Calculated properties

Crystal, Theory, Result
SiH2N(C(CH3)(NCH3))(CH3) adsorbed on Co(0001), rev-vdW-DF2, shortest bond from adsorbate N to surface Co 2.01 Å; shortest bond from adsorbate Si to surface Co 2.21 Å; shortest bond from adsorbate H to surface Co 1.63 Å; longest C-N bond length within the adsorbate 1.48 Å; C-C bond length within the adsorbate 1.50 Å; N-Si bond length within the adsorbate 1.90 Å
SiH2N(C(CH3)(NCH(CH3)2))(CH(CH3)2)(ads) on CoSi(100) with Co/Si surface termination, rev-vdW-DF2, shortest bond from adsorbate N to surface Co 1.98 Å; shortest bond from adsorbate N to surface Si 2.03 Å; shortest bond from adsorbate Si to surface Co 2.19 Å; shortest bond from adsorbate Si to surface Si 2.73 Å; longest C-C bond length within the adsorbate 1.53 Å; longest C-N bond length within the adsorbate 1.54 Å